First-principles data

1. rhombohedral Mo$_6$ThS$_8$ (space group R$\bar{3}$), neutral point defect Vac$_\text{S}$, S-rich conditions: DFT-r2SCAN formation energy E$_f$ 3.6 eV
2. Mg3VS4 (space group Cmmm), neutral V vacancy, V-rich: DFT-r2SCAN formation energy E$_f$ 1.7 eV
3. Li3VO4 (space group I-42m), neutral O vacancy, O-rich: DFT-PBEsol formation energy E$_f$ 5.5 eV
4. Pt8Al (space group Cmmm), neutral Pt vacancy, Pt-rich: DFT-r2SCAN formation energy E$_f$ 0.4 eV
5. orthorhombic Ga$_3$Ir$_2$Ta$_{10}$ (space group Pnnm), neutral point defect Vac$_\text{Ga}$, Ga-rich conditions: DFT-r2SCAN formation energy E$_f$ 3.3 eV
6. orthorhombic AlRu$_2$B$_2$ (space group Cmmm), neutral point defect Vac$_\text{Al}$, Al-rich conditions: DFT-r2SCAN formation energy E$_f$ 1.4 eV
7. Cu2WMoO8 (space group P-1), neutral O monovacancy, O-rich limit: DFT-r2SCAN formation energy E$_f$ 2.5 eV
8. Li2Sr2Mg2SiTe3 (space group P-3m1), neutral Te vacancy, Te-rich: DFT-r2SCAN formation energy E$_f$ 4.4 eV
9. monoclinic Gd$_8$Si$_4$O$_{19}$ (space group P2$_1$), neutral point defect Vac$_\text{Si}$, Si-rich conditions: DFT-r2SCAN formation energy E$_f$ 0.4 eV
10. Ag3Sn5P6 (space group I-43m), neutral Ag vacancy, Ag-rich: DFT-r2SCAN formation energy E$_f$ 1.1 eV
11. HfAl8C7 (space group R-3m), neutral Al vacancy, Al-rich: DFT-r2SCAN formation energy E$_f$ 4.7 eV
12. orthorhombic CuBaP (space group Pnma), neutral point defect Vac$_\text{Cu}$, Cu-rich conditions: DFT-r2SCAN formation energy E$_f$ 1.3 eV
13. orthorhombic Pt$_2$Ni$_4$W$_2$V (space group Immm), neutral point defect Va$_\text{Ni}$, Ni-rich conditions: DFT-r2SCAN formation energy E$_f$ 2.0 eV
14. orthorhombic Sc$_5$AsSe$_4$ (space group Immm), neutral point defect Vac$_\text{Se}$, Se-rich conditions: DFT-r2SCAN formation energy E$_f$ 4.1 eV
15. monoclinic Al$_3$FeBe$_2$O$_8$ (space group P2$_1$/m), neutral point defect Vac$_\text{O}$, O-rich conditions: r2SCAN+U formation energy E$_f$ 5.6 eV
16. cubic AuCuSc$_2$ (space group Fm$\bar{3}$m), neutral point defect Vac$_\text{Au}$, Au-rich conditions: DFT-r2SCAN formation energy E$_f$ 2.5 eV